Within HSEsol, a substitutional bismuth impurity at the platinum site in PtSbTe (space group P2₁3) (sublattice concentration 1/8) is found to have a density of states within about 0.4 eV of the Fermi level of 0.365 states/eV per atom.